First-principles data

C on Si's site near the interface of SiO2 on the polar faces of 4H-SiC, 3.8 Å into the 4H-SiC from interface 2, the C face, (000-1), of 4H-SiC against SiO2 / HISS (remark: one site in one model; shallow levels aren't counted) / charge state stable throughout the bandgap of 4H-SiC 0.00 e
substitutional C on the Si site near the Al2O3/4H-SiC(0001) interface, 4H-SiC(0001) Si face against Al2O3, interface 1, 3.4 Å into the 4H-SiC, 4 C nearest neighbours / TASK (remark: one site in one model; shallow levels aren't counted) / charge state stable throughout the bandgap of 4H-SiC 0.00 e